Computed values

According to PBEsol on HSE06 geometries, a Fe substitutional on Ti in anatase titanium dioxide (charge 0, spin 2, about D2d symmetry, nucleus: Ti with 6 O at 1.88 to 2.01 Å, 3.04 Å from the atom with the most spin, mean of 4 alike) (remark: hardly checked against measurements for such a metal) has an isotropic part of the ⁴⁷Ti hyperfine tensor of -0.80 MHz and an axial component of the ⁴⁷Ti hyperfine tensor, (A∥ − a_iso)/2 of -0.24 MHz.
According to DD-PBE0 on HSE06 geometries, a Ti substitutional on Hf adjacent to a vacant O site in m-hafnium oxide (charge +1, spin 1/2, on the O site with 3 Hf at a mean 2.08 Å, about C1 symmetry, nucleus: Ti with 6 O at 1.96 to 2.28 Å, part of the defect and with the most spin) (remark: transition-metal guests' couplings missed their lab check; much of the isotropic part may be the PAW potential's error; the orbital term is left out, and may be large) has an isotropic part of the ⁴⁷Ti hyperfine tensor of 24.0 MHz.
According to PBEsol on HSE06 geometries, the Ti interstitial in α-gallium nitride (charge +1, spin 3/2, about C3v symmetry, nucleus: Ti with 6 N at 2.18 to 2.38 Å and 6 Ga at 2.34 to 2.56 Å, part of the defect and with the most spin) (remark: transition-metal guests' couplings missed their lab check; the ground state is unsure; much of the isotropic part may be the PAW potential's error; the orbital term is left out, and may be large) has an isotropic part of the ⁴⁷Ti hyperfine tensor of 15.6 MHz.
According to r²SCAN on HSE06 geometries, the Ti interstitial in 4H-silicon carbide (4H polytype, charge +3, spin 1/2, about Cs symmetry, nucleus: Ti with 6 C at 1.96 to 2.42 Å and 6 Si at 2.23 to 2.54 Å, part of the defect and with the most spin) (remark: transition-metal guests' couplings missed their lab check; a mean over unlike nuclei or directions; much of the isotropic part may be the PAW potential's error; the orbital term is left out, and may be large; in a test radical the isotropic part was over 25% off the all-electron value) has an isotropic part of the ⁴⁷Ti hyperfine tensor of 12.8 MHz.
At the PBEsol on HSE06 geometries level, a Ti substitutional on Zr in monoclinic zirconia (charge +2, spin 1, about C1 symmetry, nucleus: Ti with 7 O at 1.89 to 2.17 Å, part of the defect, 2.11 Å from the atom with the most spin) (remark: transition-metal guests' couplings missed their lab check; a lower, rearranged state exists; much of the isotropic part may be the PAW potential's error; the orbital term is left out, and may be large) shows an isotropic part of the ⁴⁷Ti hyperfine tensor of 2.58 MHz.
At the r²SCAN on HSE06 geometries level, a vacancy of O next to a vacancy of Sr in tetragonal SrTiO3 in I4/mcm (charge +1, spin 1/2, on the O site with 4 Sr and 2 Ti at a mean 2.49 Å, about C1 symmetry, nucleus: Ti with 5 O at 1.76 to 1.93 Å, 1.93 Å from the atom with the most spin) (remark: this charge is never the stable one; some of the distortion may be the host's own; in a test radical the isotropic part was over 25% off the all-electron value) shows an isotropic part of the ⁴⁷Ti hyperfine tensor of 7.07 MHz and an axial component of the ⁴⁷Ti hyperfine tensor, (A∥ − a_iso)/2 of -0.05 MHz.
According to PBEsol on HSE06 geometries, Ti on Si's site in beta-Si3N4 in P63/m (charge -2, spin 1, about Cs symmetry, nucleus: Ti with 5 N at 1.96 to 2.67 Å, part of the defect and with the most spin) (remark: transition-metal guests' couplings missed their lab check; much of the isotropic part may be the PAW potential's error; the orbital term is left out, and may be large) has an isotropic part of the ⁴⁷Ti hyperfine tensor of 21.0 MHz.
According to r²SCAN on HSE06 geometries, a Ti substitutional on Hf in HZO in No. 7 (polar orthorhombic phase, Hf and Zr in alternate (001) planes, charge +2, spin 1, about C1 symmetry, nucleus: Ti with 7 O at 1.90 to 2.21 Å, part of the defect, 2.21 Å from the atom with the most spin) (remark: transition-metal guests' couplings missed their lab check; a lower, rearranged state exists; much of the isotropic part may be the PAW potential's error; the orbital term is left out, and may be large; in a test radical the isotropic part was over 25% off the all-electron value) has an isotropic part of the ⁴⁷Ti hyperfine tensor of 4.96 MHz.